First-principles data

DFT (r2SCAN) gives a nickel atom occupying a magnesium lattice site (NiMg) in magnesium oxide (charge state +2) an average partial charge from Bader analysis of 6 oxygen atoms 1.9 Å away from the defect center of -1.39 e, an average partial charge from Bader analysis of 9 magnesium atoms 3.0 Å away from the defect center of 1.67 e and an average partial charge from Bader analysis of 2 magnesium atoms 4.3 Å away from the defect center of 1.67 e.

harmonic transition-state theory on rev-vdW-DF2 predicts that surface decomposition of CH3NCH2* to CH3NCH* + H* on the Al termination of Ni2Al3(10-11) (remark: this method missed its lab check on barriers) has a log10 of the rate constant of the forward reaction in s⁻¹ at 200 °C of 7.7, a log10 of the rate constant of the forward reaction in s⁻¹ at 300 °C of 8.7, a log10 of the rate constant of the forward reaction in s⁻¹ at 400 °C of 9.5, a log10 of the reverse rate coefficient in s⁻¹ per surface site at 300 °C, for unit coverages of the reacting species of 6.6 and a base-10 logarithm of the reactive sticking coefficient at 300 °C of 0.0.

optB88-vdW//rev-vdW-DF2 predicts that Si2H6_ads → 2 SiH3_ads on Ru(0001) (initial acac coverage 1.9 nm⁻²) (1.59 nm² cell, acac: acetylacetonate) (remark: not checked against measurements; an adsorbate has partly split; it may split as it lands; a bond is so stretched that an adsorbate may be little more than its pieces) has a reaction energy for separately adsorbed reactants and products of -0.16 eV.

r2SCAN+rVV10 gives NH2 adsorbed on AlN(10-10), with one NH2 on each top Al and one H on each top N (coverage 1.08 per nm², intact) a surface preparation energy (distortion to the adsorption geometry) of 0.09 eV, an adsorbate contribution to the deformation energy of 0.00 eV, an interaction energy of the strained adsorbate and surface in the distortion/interaction analysis of -0.47 eV, an Ec^nl contribution to E_ads of -0.11 eV, a change in zero-point energy upon adsorption of 0.09 eV and a highest adsorbate harmonic frequency of 3472 cm^-1.

DD-PBE0 on HSE06 geometries predicts that a silver atom occupying a hafnium lattice site (AgHf) in monoclinic hafnium oxide [P2_1/c] (charge +2, spin 1/2, about C1 symmetry, nucleus: Hf with 7 O at 2.01 to 2.28 Å, 2.2 Å from the atom with the most spin, mean of 2 alike) has an atomic spin population (Voronoi partitioning) of -0.010 electrons.

r2SCAN+rVV10 on rev-vdW-DF2 geometries predicts that an ordered monolayer of the thiol C12H23F3S (R-SH → RS* + ½ H2, R = 12,12,12-trifluorododecyl) on bare TiN(100) (3.2 molecules per nm², 2 per cell) (remark: this kind of calculation missed its lab check; such changes were mostly too negative) has a coating-induced work function change of 2.23 eV.

transition-state theory on RPBE with PBEsol's prefactor predicts that a single S adatom on Hf(0001) (remark: the same calculation in r2SCAN+rVV10 missed its lab check on barriers; the program warned about an electronic state; the slab's magnetism may be an artefact) has a hopping rate per path in the easiest direction at 25 °C of 6.4e+07 s⁻¹, a hopping rate per path in the easiest direction at 100 °C of 5.8e+08 s⁻¹, a hopping rate per path in the easiest direction at 250 °C of 7.2e+09 s⁻¹ and a hopping rate per path in the easiest direction at 400 °C of 2.9e+10 s⁻¹.

harmonic transition-state theory on RPBE//rev-vdW-DF2 predicts that the splitting of adsorbed O2 into 2 adsorbed oxygen atoms on the rhodium (211) surface bearing 1.7 acetylacetonate groups per square nanometer (1.78 nm² cell, acac: acetylacetonate) has a log10 of the reverse rate coefficient in s⁻¹ per surface site at 300 °C, for unit coverages of the reacting species of -8.9.

binary-encounter-Bethe (BEB) theory on G0W0 levels//ωB97X-D3(BJ) gives gaseous Ga(OiPr) (name: isopropoxogallium) (remark: not checked against measurements) a total electron ionization cross section at 70 eV of 13.8 Å², a total electron ionization cross section at 100 eV of 13.5 Å², a total electron ionization cross section at 200 eV of 11.1 Å², a total electron ionization cross section at 500 eV of 6.79 Å² and a total electron ionization cross section at 1000 eV of 4.23 Å².

hybrid DFT (HSE06) predicts that a pair made of a lanthanum atom occupying a zirconium lattice site and a lanthanum atom occupying a hafnium lattice site (LaZr–LaHf) in HZO [Pc] (polar orthorhombic phase, Hf and Zr in alternate (001) planes, charge -1, spin 1/2, about C1 symmetry, nucleus: Hf with 7 O at 2.11 to 2.15 Å, 2.14 Å from the atom with the most spin) (remark: this charge is never the stable one; the defect's images may have set the spin's place; the isotropic part lacks core polarization) has an isotropic hyperfine coupling constant of ¹⁷⁷Hf of -15.5 MHz and a dipolar ¹⁷⁷Hf hyperfine coupling constant T (A∥ = a_iso + 2T) of -0.48 MHz.

LAK on r2SCAN+rVV10 geometries predicts that 2H-MoS2 (P63/mmc) with Br on 1% of the S sites (3.7×10²⁰ cm⁻³) (bulk layered crystal, periodic array of neutral dopants, at the undoped r2SCAN+rVV10 lattice, site symmetry m, no spin-orbit coupling) (remark: not checked against measurements; another form is close in energy, and other methods may prefer it) has a Br character at the bottom of the conduction band of 1.6 % and a minority-minus-majority spin splitting of the conduction band minimum (CBM) of -0.004 eV.

rev-vdW-DF2//r2SCAN+rVV10 predicts that the reaction Cl(g) → Cl(surface) on Cl-covered Ge(100) at 7.8 Cl atoms/nm², starting from the clean p(2×2) buckled-dimer surface (1.28 nm² surface cell) (remark: r2SCAN+rVV10 missed its lab check on metals; a rebuilt layer, which a real surface needn't reach) has a ΔEr averaged over coverage from 0 to this value of -3.18 eV.

transition-state theory on r2SCAN+rVV10 predicts that the reaction OH* + NH3 → NH2* + H2O (surface group's replacement) on OH-terminated α-cristobalite SiO2(101) with 4.9 OH nm⁻² as single silanols (1.63 nm² supercell) (remark: not checked against measurements; a higher saddle may lie on the way) has a log10 of the reaction rate per free site (s⁻¹) from the gas phase at 1 Torr and 100 °C of -12.3, a log10 of the reaction rate per free site (s⁻¹) from the gas phase at 1 Torr and 200 °C of -9.4, a log10 of the reaction rate per free site (s⁻¹) from the gas phase at 1 Torr and 300 °C of -7.5, a log10 of the reaction rate per free site (s⁻¹) from the gas phase at 1 Torr and 400 °C of -6.1, a log10 of the rate constant (s⁻¹) for reaction from the adsorbed state at 100 °C of -11.4 and a log10 of the rate constant (s⁻¹) for reaction from the adsorbed state at 200 °C of -6.6.

r2SCAN-D4//ωB97X-D3(BJ) gives gaseous WCl5(py)⁻ (triplet, anion of: pentachloro(pyridine)tungsten) (remark: the singlet is spin-contaminated, so the true gap is probably about twice this) a ΔE_elec(singlet − triplet) of 0.28 eV.

HSE06 on r2SCAN geometries predicts that C-doped InAlP2 (P-4m2, 1.4×10²¹ cm⁻³, 12.5% of Al sites substituted) (chemically ordered alloy, supercell of neutral dopants, lattice constants from undoped r2SCAN, m dopant site, SOC not included) (remark: not checked against measurements; another form is close in energy, and other methods may prefer it; the valence band edge is ill-defined) has a calculated band center of the minority-spin C p states within the gap relative to E_VBM of 1.82 eV, a calculated lower band edge of the minority-spin C p defect band within the gap, above EV of 1.77 eV, a calculated top of the minority-spin C p level in the gap above the valence band edge of 1.83 eV, a filling of the minority-spin carbon p level in the gap of 0.0 % and a share on C of the minority-spin C p level in the gap of 31 %.

PBEsol on rescaled r2SCAN geometries gives a bromine interstitial (Br_i) in molybdenum mononitride [Pnma] (Br_N plus the kicked-out N atom, p_Br2 = 1 bar, competing compounds not considered) (remark: not checked against measurements; the defect's cell may have distorted, which slightly raises its energy; the small cell strains the interstitial, raising its energy) a log₁₀ solubility of Br (Br/host atomic ratio) at 100 °C of -112.9, a log₁₀ solubility of Br (Br/host atomic ratio) at 400 °C of -64.9 and a log₁₀ solubility of Br (Br/host atomic ratio) at 800 °C of -42.6.